Simulation summary

## CN [Pnnm], -3% biaxial strain in the (010) plane
HSE06 results
distance from carbon to the furthest atom in its first coordination sphere: 1.586 Å
relative change in the (010) interplanar spacing: 1.785 %

## AgCNS [C2/c], at 8 GPa
PBEsol results
distance from carbon to the furthest atom in its first coordination sphere: 1.169 Å
ΔV/V: -18.56 %